DFT results

Calculations on Ti_Si close to the SiO₂–Si₃N₄ interface (1.1 Å into the amorphous SiO2 from interface 2, at a site bonded to 1 N + 3 O) with HISS (remark: one site in one model; the same calculation in HSE06 missed its lab check) yield a transition level above valence band of amorphous Si3N4 (0/-1) of 2.92 eV.